Calculated properties

crystal; symmetry; functional; remark; bulk over shear modulus; longitudinal sound speed [km/s]; transverse sound speed [km/s]; mean sound speed [km/s]; Debye temperature [K]; minimum lattice thermal conductivity [W/(m K)]
Sn5Ni10P3; P-1, #2; r2SCAN meta-GGA; metallic, and in good metals electrons carry most of the heat; 2.29; 5.23; 2.75; 3.07; 377; 1.0
MgCoGa; Imma; r2SCAN meta-GGA; metallic, and in good metals electrons carry most of the heat; 1.46; 5.86; 3.51; 3.88; 472; 1.2
FeSr3O4F; I4/mcm, #140; r²SCAN+U; -; 1.80; 5.68; 3.21; 3.57; 435; 1.1
La3Ni2Sn3; Cmcm; r2SCAN meta-GGA; metallic, and in good metals electrons carry most of the heat; 2.10; 3.94; 2.13; 2.38; 241; 0.53
CuYLa2; P4mm, #99; r2SCAN meta-GGA; metallic, and in good metals electrons carry most of the heat; 1.66; 3.40; 1.97; 2.18; 211; 0.43
EuLi2GeS4; I-42m, #121; r2SCAN meta-GGA; -; 1.70; 4.67; 2.68; 2.98; 324; 0.74
SnPd5Mg4; P4/mmm, #123; r2SCAN meta-GGA; metallic, and in good metals electrons carry most of the heat; 4.33; 4.28; 1.80; 2.03; 239; 0.68
Al3Au3Sr; Pmmn, #59; r2SCAN meta-GGA; metallic, and in good metals electrons carry most of the heat; 2.72; 3.92; 1.95; 2.18; 241; 0.60
AuYbSi; Imm2, #44; r2SCAN meta-GGA; metallic, and in good metals electrons carry most of the heat; 1.79; 3.83; 2.17; 2.41; 266; 0.63
MnN2S2; P-1, #2; r²SCAN+rVV10; -; 1.64; 3.73; 2.16; 2.40; 270; 0.64
Zn4Pt2LaCa; Amm2, #38; r2SCAN meta-GGA; metallic, and in good metals electrons carry most of the heat; 2.97; 3.28; 1.58; 1.78; 197; 0.49
PdCuAsSe2; Cmc21, #36; r2SCAN meta-GGA; metallic, and in good metals electrons carry most of the heat; 3.07; 4.41; 2.10; 2.36; 261; 0.66
YRhIn2; Cmcm; r2SCAN meta-GGA; metallic, and in good metals electrons carry most of the heat; 3.09; 4.13; 1.97; 2.21; 236; 0.58
ZnPd5Ta; P4/mmm, #123; r2SCAN meta-GGA; metallic, and in good metals electrons carry most of the heat; 2.26; 4.80; 2.53; 2.83; 337; 0.88
triplite-type Co2PO4F; C2/c, #15; r²SCAN+U; -; 2.55; 6.83; 3.46; 3.88; 518; 1.5
Cu2V2O7 (copper pyrovanadate); P-1, #2; r2SCAN meta-GGA; -; 1.99; 5.53; 3.03; 3.38; 438; 1.2